{"formula": "Nb3CP2", "sg": "P-3m1, No. 164", "xc": "DFT (PBEsol)", "N(E) within ~0.4 eV of E_F [states/eV per atom]": 0.671}
{"formula": "W4Mo", "sg": "C2/m", "xc": "BLYP", "N(E) within ~0.2 eV of E_F [states/eV per atom]": 0.543}
{"formula": "rhombohedral CsGeCl3", "case": "on the lattice of CsGeBr3", "xc": "PET-OMAD-S (machine-learned potential)", "Hill shear modulus [GPa]": 4.75, "E_VRH [GPa]": 10.76, "elastic stiffness coefficient c11 [GPa]": 11.12, "elastic stiffness coefficient c12 [GPa]": 1.39, "elastic stiffness coefficient c13 [GPa]": 2.52, "elastic stiffness coefficient c33 [GPa]": 8.87}
{"formula": "Ta3Ag3Sn2", "sg": "P4mm, No. 99", "xc": "PET-OMat-S (machine-learned potential)", "remark": "without LO-TO splitting", "maximum zone-center phonon frequency (no LO-TO splitting) [1/cm]": 163}
{"formula": "MgHgHF3", "sg": "Cmcm, No. 63", "xc": "DFT (PBEsol)", "crystal density [g/cm³]": 5.898, "average nearest-neighbor distance ⟨d_NN⟩ [Å]": 1.838, "lattice parameter a [Å]": 7.160, "lattice parameter b [Å]": 6.186, "c-axis length [Å]": 7.193, "d_avg (Hg site to first-shell neighbours) [Å]": 1.649}
{"formula": "ordered Hf0.5Zr0.5", "sg": "P-6m2, No. 187", "case": "at 4.5 GPa", "xc": "DFT (PBE)", "N(E) within ~0.2 eV of E_F [states/eV per atom]": 0.888}
{"formula": "ordered Sn0.5Si0.5O2", "sg": "Pmn2_1, No. 31", "case": "+0.75% biaxial strain in the (100) plane", "xc": "PET-MAD-S 1.6 (machine-learned potential)", "volume per atom [Å³ per atom]": 10.0}
{"formula": "AlN", "case": "two-dimensional (2D) nanosheet", "xc": "r²SCAN+D4", "ionization energy [eV]": 5.55}
{"formula": "NbW", "sg": "I41/amd", "xc": "r2SCAN meta-GGA", "remark": "doubtful: it includes the strain energy of another functional's geometry", "energy relative to the Cmmm ordering [meV atom⁻¹]": 0.649}
{"formula": "CoAg2Cu", "sg": "Pmm2, No. 25", "case": "at 3 GPa", "xc": "r2SCAN meta-GGA", "N(E) within ~0.2 eV of E_F [states/eV per atom]": 0.363, "average electron speed at the Fermi level [10⁵ m/s]": 6.059, "spin polarization near the Fermi level [%]": -30.15, "maximum atom-resolved spin moment [μB]": 2.001}
{"formula": "In2O3", "sg": "P6/mmm", "xc": "HSE06@PBE", "calculated direct band gap [eV]": 2.127, "experiment": "In2O3 (bixbyite, Ia-3): band gap 2.9 eV (direct)"}
{"formula": "TiTaCoAl3", "sg": "Amm2, No. 38", "case": "+0.75% biaxial strain in the (010) plane", "xc": "DFT (PBEsol)", "volume per atom [Å³ per atom]": 14.7}
{"formula": "orthorhombic PtGe", "xc": "DFT (PBEsol)", "N(E) within ~0.4 eV of E_F [states/eV per atom]": 0.269}
{"formula": "Mn2Fe2N", "sg": "Cmmm, No. 65", "xc": "optB88-vdW", "net spin moment [μ_B/atom]": 1.31}
{"formula": "Ni2CoPd", "sg": "P4/mmm, No. 123", "xc": "DFT-LDA", "net spin moment [μ_B/atom]": 0.80}
{"formula": "hexagonal Pd2Si", "xc": "r2SCAN meta-GGA", "N(E) within ~0.2 eV of E_F [states/eV per atom]": 0.203}